First-principles data

ZrNb2TiSi4 (space group Pmm2, #25), under 5 GPa by PBE → longest distance from Si to its first shell of neighbours 2.986 Å, change in volume -3.461 %
ordered Si0.5Ge2.5N4 (space group Pm, #6), under biaxial strain of -2.4% in the (001) plane by PBEsol → longest distance from Si to its first shell of neighbours 1.760 Å, strain normal to the (001) plane 2.035 %
Sn4Ge3Si5 (space group Cm, #8), under 6 GPa by PBEsol → longest distance from Si to its first shell of neighbours 2.568 Å, change in volume -8.085 %
ordered Zr0.5Ti0.5Si2 (space group Amm2, #38), under biaxial strain of -2.4% in the (100) plane by LDA → longest distance from Si to its first shell of neighbours 3.040 Å, strain normal to the (100) plane 1.399 %
SiPCl (space group P1), +1.6% uniaxial strain along [001] by r²SCAN+D3(BJ) → longest distance from Si to its first shell of neighbours 2.148 Å, mean transverse strain -0.210 %
Si2CN4 (space group Aea2, #41), under biaxial strain of -2% in the (001) plane by PBE → longest distance from Si to its first shell of neighbours 1.731 Å, strain normal to the (001) plane 0.415 %
FeB-type titanium monosilicide (space group Pnma, #62), under biaxial strain of -0.75% in the (001) plane by PBE → longest distance from Si to its first shell of neighbours 2.763 Å, strain normal to the (001) plane 0.380 %
MgSiO3 (space group C2/m), +1% biaxial strain in the (001) plane by PBEsol → longest distance from Si to its first shell of neighbours 1.627 Å, strain normal to the (001) plane -0.809 %
NbTi3Si4 (space group Pmmm), -1.5% biaxial strain in the (100) plane by PBE → longest distance from Si to its first shell of neighbours 2.887 Å, strain normal to the (100) plane 1.462 %
NbMoTiVSi4 (space group Pmm2) by PBEsol → longest distance from Si to its first shell of neighbours 3.085 Å
orthorhombic platinum silicide, uniaxial strain ε = +1% along [100] by PBE → longest distance from Si to its first shell of neighbours 2.895 Å, mean transverse strain -0.307 %
Sn3Si2C3 (space group Amm2, #38), under 3 GPa by PBE → longest distance from Si to its first shell of neighbours 2.640 Å, change in volume -4.465 %
GeSiN2O (space group P21), +0.75% biaxial strain in the (010) plane by PBEsol → longest distance from Si to its first shell of neighbours 1.741 Å, strain normal to the (010) plane -0.150 %
HfNbTi2Si4 (space group Pmmm, #47), under 7.5 GPa by r²SCAN → longest distance from Si to its first shell of neighbours 2.938 Å, change in volume -5.111 %
SnGe3Si2N8 (space group Pm, #6), uniaxial strain ε = -1% along [100] by PBEsol → longest distance from Si to its first shell of neighbours 1.806 Å, mean transverse strain 0.237 %
CoNi3Si8 (space group Pmmm), +3.38% shear strain between [001] and [100] by LDA (remark: doubtful: the result may have an error that comes from the set-up or the analysis) → longest distance from Si to its first shell of neighbours 2.688 Å
thortveitite (Sc2Si2O7) (space group C2/m), +2% biaxial strain in the (001) plane by PBEsol → longest distance from Si to its first shell of neighbours 1.645 Å, strain normal to the (001) plane -2.036 %
Co3GeSi2 (space group Cmmm, #65), under biaxial strain of +1% in the (010) plane by PBEsol → longest distance from Si to its first shell of neighbours 2.833 Å, strain normal to the (010) plane -1.240 %
ordered Si0.5Ge0.5 (space group P21/m, #11), under biaxial strain of +2% in the (001) plane by PBEsol → longest distance from Si to its first shell of neighbours 2.437 Å, strain normal to the (001) plane -0.863 %
Co6HfZr2Si6 (space group C2/m), -1.5% uniaxial strain along [100] by PBE → longest distance from Si to its first shell of neighbours 2.332 Å, mean transverse strain 0.439 %
ordered NiSi0.25Ge0.75 (space group Pm, #6), uniaxial strain ε = +1% along [001] by PBEsol → longest distance from Si to its first shell of neighbours 2.437 Å, mean transverse strain -0.318 %
jadeite (NaAlSi2O6), under biaxial strain of +1.5% in the (001) plane by r²SCAN → longest distance from Si to its first shell of neighbours 1.647 Å, strain normal to the (001) plane -0.721 %
Ge3Si5 (space group Cmm2), -0.8% uniaxial strain along [010] by r²SCAN → longest distance from Si to its first shell of neighbours 2.396 Å, mean transverse strain 0.153 %
Y2GeSiO7 (space group Cm, #8), uniaxial strain ε = +0.75% along [001] by PBE → longest distance from Si to its first shell of neighbours 1.659 Å, mean transverse strain -0.252 %
CoCuSi2 (space group Pmc21), -1% biaxial strain in the (001) plane by PBEsol → longest distance from Si to its first shell of neighbours 2.624 Å, strain normal to the (001) plane 0.852 %
BaSrCd4Si4 (space group Cm, #8), under biaxial strain of +3% in the (001) plane by PBEsol → longest distance from Si to its first shell of neighbours 2.839 Å, strain normal to the (001) plane -1.645 %
SnSi3O8 (space group Cmmm), +2.4% uniaxial strain along [100] by PBEsol → longest distance from Si to its first shell of neighbours 1.914 Å, mean transverse strain -0.317 %
Ge2Si3O10 (space group C2), +0.5% biaxial strain in the (001) plane by PBE → longest distance from Si to its first shell of neighbours 1.643 Å
SnSi4C2Ge3 (space group Cm, #8), uniaxial strain ε = +1% along [001] by PBEsol → longest distance from Si to its first shell of neighbours 2.078 Å, mean transverse strain -0.166 %
SnGeSiS6 (space group Cc), at 3 GPa by PBE → longest distance from Si to its first shell of neighbours 2.162 Å, change in volume -11.50 %
NiSi (space group Pmmn), -2.25% uniaxial strain along [100] by r²SCAN → longest distance from Si to its first shell of neighbours 2.366 Å, mean transverse strain 0.808 %
Si8CGe7 (space group Amm2, #38), uniaxial strain ε = +2% along [100] by r²SCAN → longest distance from Si to its first shell of neighbours 2.420 Å, mean transverse strain -0.395 %